the gas-phase dissociative electron attachment e⁻ + YCl2(NEtMe) → YCl(NEtMe)⁻ + Cl | ωB97M-V//ωB97X-D3(BJ) (remark: not checked against measurements) | minimum energy thermochemically required for the reaction at 0 K: 4.40 eV
Br-loss channel forming SbCl₂⁻ in DEA to gaseous SbCl₂Br | CCSD(T)//ωB97X-D3(BJ) (remark: not checked against measurements; a ground state's spin is unsure) | minimum energy thermochemically required for the reaction at 0 K: 0.88 eV
the gas-phase ion-pair formation e⁻ + RhCp(CO)(OH2) → RhCp(OH2)⁻ (as loosely held pieces) + CO⁺ + e⁻ | r2SCAN-D4//ωB97X-D3(BJ) (remark: not checked against measurements) | minimum energy thermochemically required for the reaction at 0 K: 15.78 eV
the gas-phase dissociative electron attachment e⁻ + MnCl(CO) → Mn(CO)⁻ + Cl | PBE0-D3(BJ)//ωB97X-D3(BJ) (remark: not checked against measurements) | minimum energy thermochemically required for the reaction at 0 K: 3.92 eV
ionizing collision of an electron with a free IrO₂Cl₂ molecule producing IrOCl₂ + O⁺ + 2e | B2GP-PLYP-D3(BJ)//ωB97X-D3(BJ) (remark: not checked against measurements; spin-contaminated) | minimum energy thermochemically required for the reaction at 0 K: 16.72 eV
gas-phase dissociative electron attachment e⁻ + CH2(SiMe3)2 → (CH3)3SiCHSi(CH3)3⁻ + H, parent molecule: bis(trimethylsilyl)methane | ωB97M-V//ωB97X-D3(BJ) (remark: not checked against measurements) | minimum energy thermochemically required for the reaction at 0 K: 2.66 eV
gas-phase ion-pair formation e⁻ + Zr(OMe)4(OH2) → Zr(OMe)3(OH2)⁺ + OCH3⁻ + e⁻ | r2SCAN-D4//ωB97X-D3(BJ) (remark: not checked against measurements) | minimum energy thermochemically required for the reaction at 0 K: 7.83 eV
dissociative electron capture by gaseous CF₃OCH₃ to give CF₃OCH₂ + H⁻, parent molecule: methyl trifluoromethyl ether | PBE0-D3(BJ)//ωB97X-D3(BJ) (remark: not checked against measurements) | minimum energy thermochemically required for the reaction at 0 K: 3.53 eV
gas-phase dissociative electron attachment e⁻ + Mg(EtCp)2 → Mg(EtCp)⁻ + EtCp | r2SCAN-D4//ωB97X-D3(BJ) (remark: not checked against measurements) | minimum energy thermochemically required for the reaction at 0 K: 2.37 eV
reaction CH₂(g) + e⁻ → CH⁺(g) + H(g) + 2e⁻ | CCSD(T)//ωB97X-D3(BJ) (remark: not checked against measurements) | minimum energy thermochemically required for the reaction at 0 K: 14.87 eV
the gas-phase dissociative electron attachment e⁻ + CuCp2 → CuCp⁻ + Cp | ωB97M-V//ωB97X-D3(BJ) (remark: not checked against measurements; a structure keeps a stray imaginary mode) | minimum energy thermochemically required for the reaction at 0 K: 1.16 eV
the gas-phase ion-pair formation e⁻ + Zn(NHtBu)2 → Zn(NHtBu)⁻ + NHtBu⁺ (rearranged) + e⁻ | ωB97M-V//ωB97X-D3(BJ) (remark: not checked against measurements) | minimum energy thermochemically required for the reaction at 0 K: 7.04 eV